First-principles data

Q: What does r2SCAN give for Sc3PtZn2 [P-3m1]?
A: The volume per atom is 18.1 A^3/atom.

Q: What does r2SCAN+rVV10 give for Sb3AsTe2 [C2/c]?
A: The volume per atom is 28.6 A^3/atom.